{"compound": "CH3CH2O adsorbed on Ru(0001) precovered with 5.9 Cl per nm²", "system": "1.02 nm² cell", "method": "RPBE//rev-vdW-DF2", "remark": "the same calculation in rev-vdW-DF2 missed its lab check on clean surfaces", "formation energy w.r.t. CH4(g) + H2O(g) + H2(g) [eV]": 2.42, "ΔΔE_ads vs. clean surface (positive = weaker binding) [eV]": 0.59}
{"compound": "cyclo-C(CH3)CH2CH2CH2CH2 adsorbed on the Hf/N-terminated HfN(100) surface", "method": "RPBE//rev-vdW-DF2", "remark": "the same calculation in rev-vdW-DF2 missed its lab check", "formation energy w.r.t. CH4(g) + H2(g) [eV]": 5.59}
{"compound": "SiH3SiH2 adsorbed on Rh(111) precovered with 1.3 hfac per nm²", "system": "1.57 nm² cell, hfac: hexafluoroacetylacetonate", "method": "optB88-vdW//rev-vdW-DF2", "remark": "the same calculation in rev-vdW-DF2 missed its lab check on clean surfaces", "formation energy w.r.t. SiH4(g) + H2(g) [eV]": -2.49}
{"compound": "near-interface Ge_Ga in an a-HfO2/a-InGa3Zn2O8 stack", "system": "0.6 Å into the amorphous InGa3Zn2O8 from interface 2, at a site bonded to 4 O, Fermi level at the VBM of amorphous InGa3Zn2O8, against Ge and α-Ga", "method": "DFT-r2SCAN", "remark": "one site in one model; includes a wider rearrangement of the stack; not converged with the cell's size; not checked against measurements", "ΔEf, charge state +1 [eV]": -0.77}
{"compound": "CCF/Ir(100)", "method": "optB88-vdW//rev-vdW-DF2", "remark": "the same calculation in rev-vdW-DF2 missed its lab check", "formation energy w.r.t. CH4(g) + HF(g) + H2(g) [eV]": 2.66}
{"compound": "O interstitial near the Al2O3–Ge(001) interface", "system": "0.5 Å into the Ge from interface 2, the lower (001) face of Ge against Al2O3, bonded to 3 Ge at charge 0, bonded to 1 Al + 2 Ge at charge -2, Fermi level at the VBM of Ge, against O2 molecules", "method": "HISS", "remark": "one site in one model; not converged with the cell's size; not checked against measurements", "ΔEf, charge state 0 [eV]": -1.94}
{"compound": "interstitial O in the near-interface region of the HfO2/GaN(0001) system", "system": "3.5 Å into the amorphous HfO2 from interface 1, the Ga face, (0001), of GaN against HfO2, bonded to 3 Hf + 1 O at charge 0, bonded to 4 Hf at charge -2, Fermi level at the VBM of GaN, against O2 molecules", "method": "DFT-HSE06", "remark": "one site in one model; not converged with the cell's size; not checked against measurements", "ΔEf, charge state -1 [eV]": 2.24}
{"compound": "oxygen vacancy in amorphous In–Al–Zn–O (In:Al:Zn = 3:1:2)", "system": "mean over sites, EF = Ec, versus ½O2", "method": "HISS", "remark": "a learned potential made the glass; not checked against measurements", "ΔEf (charge +2) [eV]": 4.04}
{"compound": "O interstitial near the amorphous HfO2/amorphous InGaZnO4 interface", "system": "site in a-InGaZnO4 at 4.5 Å from interface no. 2, bound to 2 O in the +2 state and to 1 In plus 2 Zn in the -2 state, Fermi energy at the a-InGaZnO4 valence band edge, vs. O2 molecules", "method": "DFT-r2SCAN", "remark": "one site in one model; its depth differs with its charge; not checked against measurements", "ΔEf, charge state -1 [eV]": 2.07}
{"compound": "Mo((CH3)3CN)2 adsorbed on Mo/Si-terminated tetragonal MoSi2(110)", "method": "r2SCAN+rVV10//rev-vdW-DF2", "remark": "the same calculation in rev-vdW-DF2 missed its lab check", "ΔEf [Mo(s), CH4(g), NH3(g), H2(g) reference] [eV]": 4.82}
{"compound": "O vacancy near the interface of nitrided SiO2 on Si0.75Ge0.25(110) strained to Si", "system": "2-coordinate site (bonded to Si) in a-SiO2, 0.6 Å away from interface 1, electron chemical potential at the Si0.75Ge0.25 VBM, O2 molecules as reservoir", "method": "DFT-HSE06", "remark": "one site in one model; not checked against measurements", "ΔEf, charge state 0 [eV]": 4.18}
{"compound": "O-site F dopant in a-InGaZnO4 (3 K/ps quench)", "system": "O site, pre-defect bonds to Ga of 1.89/1.89/1.92 Å, EF = EC, vs. ½F2 and ½O2", "method": "DFT-HSE06", "remark": "a learned potential made the glass; not checked against measurements; one site in one model; includes a lasting rearrangement of the glass", "ΔEf (charge +1) [eV]": -1.32}
{"compound": "C on Si's site near the interface of nitrided SiO2 on the polar faces of 4H-SiC", "system": "1.1 Å into the 4H-SiC from interface 2, the C face, (000-1), of 4H-SiC against nitrided SiO2, at a site bonded to 2 C + 2 N, Fermi level at the VBM of 4H-SiC, against graphite and Si", "method": "DFT-HSE06", "remark": "one site in one model; not checked against measurements", "ΔEf, charge state -1 [eV]": 6.93, "ΔEf, charge state -2 [eV]": 9.29, "ΔEf, charge state -3 [eV]": 13.42}
{"compound": "H_i near the Al2O3/4H-SiC(0001) interface", "system": "3.8 Å into the amorphous Al2O3 from interface 2, the C face, (000-1), of 4H-SiC against Al2O3, bonded to 2 O at charge +1, bonded to 1 O at charge -1, Fermi level at the VBM of 4H-SiC, against H2 molecules", "method": "HISS", "remark": "one site in one model; involves a charge that breaks a bond of the interface's own; the H stays a proton, with its electrons on the stack's own atoms; not checked against measurements", "ΔEf, charge state -1 [eV]": 0.82}
{"compound": "Hf on Si's site near the interface of orthorhombic Hf0.5Zr0.5O2(100) on amorphous SiO2", "system": "1.0 Å into the amorphous SiO2 from interface 2, at a site bonded to 5 O, Fermi level at the VBM of orthorhombic Hf0.5Zr0.5O2, against hcp Hf and Si", "method": "DFT-HSE06", "remark": "one site in one model; a hybrid's energy for a metal is a doubtful reference; not checked against measurements", "ΔEf, charge state +2 [eV]": -5.25, "ΔEf, charge state +1 [eV]": -3.12, "ΔEf, charge state 0 [eV]": -1.84}
{"compound": "K interstitial near the Si4O5N2–Si(001) interface", "system": "0.3 Å into the Si from interface 2, bonded to 1 H + 2 N + 6 O at charge +1, bonded to 1 H + 2 N + 2 O + 2 Si at charge -1, Fermi level at the VBM of Si, against bcc K", "method": "DFT-r2SCAN", "remark": "one site in one model; includes a wider rearrangement of the stack; not checked against measurements", "ΔEf, charge state 0 [eV]": 2.91, "ΔEf, charge state -1 [eV]": 3.75}